DFT results

When Ni substituting for Pt in Pt2B (P63/mmc) (1 in 16) is calculated with rVV10, the density of electronic states g(E) within roughly 0.4 eV on either side of the Fermi level is 0.536 states/eV per atom.
We ran PBEsol on a neutral In-on-Pd antisite in tetragonal PdIn₂ (I4/mcm) (periodic cell with 24 atoms) and found that its density of electronic states g(E) within roughly 0.4 eV on either side of the Fermi level is 0.406 states/eV per atom.
When Sb substituting for Ge in Zr2TiGeO8 (P2) (1 in 4) is calculated with HSE06, the calculated maximum gap around the Fermi energy is 3.485 eV, the calculated HOMO-LUMO gap is 0.935 eV, the total magnetic moment per cell is 1 μB and the maximum spin magnetic moment on a single atom is 0.161 μB.
We ran HSE06 on the (010) surface of La3Rh4Ga2 (C2/m) (6.3 Å film) and found that its density of electronic states g(E) within roughly 0.2 eV on either side of the Fermi level is 0.399 states/eV per atom.
When cubic antiperovskite Fe₃ZnC is calculated with r2SCAN, the density of electronic states g(E) within roughly 0.4 eV on either side of the Fermi level is 0.796 states/eV per atom, the spin polarisation near the Fermi level is -57.71 % and the maximum spin magnetic moment on a single atom is 2.413 μB.
We ran HSE03 on the (101) surface of Ba3Mg2 (P4/mmm) (16.8 Å film) and found that its work function φ is 2.67 eV.
We ran OFR2 on a neutral As-on-Se antisite in monoclinic La₄BiAs₂Se (P2/m) (periodic cell with 32 atoms) and found that its density of electronic states g(E) within roughly 0.4 eV on either side of the Fermi level is 0.296 states/eV per atom.
We ran r2SCAN on monoclinic BeZnS₂ (Cm) and found that its electron effective mass is 0.40 m0.